First-principles data

## Mg₆Pd₅Sb (space group Immm)
DFT-r2SCAN results
plasma energy: 4.97 eV
square root of the mean-square Fermi velocity: 7.39 ×10⁵ m/s
bulk resistivity × electron mean free path: 15.4 ×10⁻¹⁶ Ω m²
lowest Drude plasma frequency: 4.73 eV
maximum plasma frequency: 5.18 eV
figure of merit ρλ along the optimal transport axis: 14.2 ×10⁻¹⁶ Ω m²

## C10H15N5O2 (space group P-1)
DFT-r2SCAN results
r2SCAN gap without SOC: 3.12 eV

## Li₆TlIrO₆ (space group R3̄m)
DFT-r2SCAN results
E(VB) − E(VB−1) in the spin channel of the valence-band maximum: 0.32 eV

## AuGa8 (space group I4/mmm)
DFT-r2SCAN results
plasma energy: 9.37 eV
square root of the mean-square Fermi velocity: 12.9 ×10⁵ m/s
bulk resistivity × electron mean free path: 7.62 ×10⁻¹⁶ Ω m²
lowest Drude plasma frequency: 9.32 eV
maximum plasma frequency: 9.48 eV
figure of merit ρλ along the optimal transport axis: 7.48 ×10⁻¹⁶ Ω m²

## CaSc₂ZrO₆ (space group R3)
DFT-r2SCAN results
G: 75.7 GPa
E-modulus: 197 GPa
Poisson's ratio: 0.30
ρ_calc: 4.21 g/cc
B: 159 GPa
A^U: 0.21

## TlBi(CO₃)₂ (space group C2/c)
DFT-r2SCAN results
electron DOS mass m_de: 1.3 m_0
effective density of states in the conduction band at 300 K: 3.6e+19 per cm³
CB1–CB2 separation: 0.00 eV
hole effective mass m_h*: 1.4 m_0
hole density-of-states effective mass: 2.9 m_0
300 K effective density of valence-band states N_V: 1.3e+20 per cm³

## CsRb2OCl (space group Amm2)
r²SCAN+SOC results
spin splitting ΔE_VB: 11 meV
conduction-band spin splitting Δ_c: 0.00 meV

## K6ReP4 (space group P63mc)
r²SCAN+rVV10 results
J_s: 0.031 T
spin polarization of the density of states at the Fermi level: 59 %

## Ac₃CrN₅ (space group I4/mcm)
DFT-r2SCAN results
E_hull: 0.0 meV atom⁻¹
cohesion energy: 5.54 eV per atom
ρ_calc: 9.13 g/cc
DFT+SOC formation energy: -1.316 eV per atom

## ferrosoferric oxide (space group Cmcm)
r²SCAN+U results
bulk modulus B: 197 GPa
expt.: Fe3O4 (spinel, Fd-3m): bulk modulus 187 GPa

## Cs3PuCl7 (space group Cm)
r²SCAN+U results
Cs 5p orbital occupancy per atom: 6.0
occupied Cs 5p band centre relative to the VBM: -6.52 eV
Pu 6d orbital occupancy per atom: 2.2
Pu 5f orbital occupancy per atom: 4.8
occupied Pu 5f band centre relative to the VBM: -1.89 eV
Cl 3p orbital occupancy per atom: 5.5

## Mg₂CoSn₂ (space group P2₁/m)
DFT-r2SCAN results
first-neighbor distance r(Co–Sn): 2.53 angstrom
first-neighbor distance r(Mg–Co): 2.68 angstrom

## Sc₂ZrGa₂ (space group P4/mbm)
DFT-r2SCAN results
electric field gradient V_zz at Sc: -1.20 ×10²¹ V/m²
η of the EFG at Sc: 0.01
size of the Sc NMR quadrupolar coupling C_Q: 6.37 MHz
position of the highest-frequency peak in the scandium NQR spectrum: 1.37 MHz
electric field gradient V_zz at Zr: 5.28 ×10²¹ V/m²
η of the EFG at Zr: 0.00

## ordered Mg₀.₃₇₅Zn₀.₆₂₅ (space group Cmmm)
DFT-r2SCAN results
plasma energy: 8.34 eV
square root of the mean-square Fermi velocity: 12.1 ×10⁵ m/s
bulk resistivity × electron mean free path: 8.94 ×10⁻¹⁶ Ω m²
lowest Drude plasma frequency: 8.06 eV
maximum plasma frequency: 8.54 eV
figure of merit ρλ along the optimal transport axis: 8.42 ×10⁻¹⁶ Ω m²

## SrCaCuS₃ (space group Cmcm)
DFT-r2SCAN results
electric field gradient V_zz at Sr: -3.69 ×10²¹ V/m²
η of the EFG at Sr: 0.71
size of the Sr NMR quadrupolar coupling C_Q: 27.2 MHz
position of the highest-frequency peak in the strontium NQR spectrum: 4.34 MHz
electric field gradient V_zz at Ca: 0.55 ×10²¹ V/m²
η of the EFG at Ca: 0.39

## La₃RhSe₂ (space group I4/mmm)
r²SCAN+rVV10 results
E_form: -1.73 eV per atom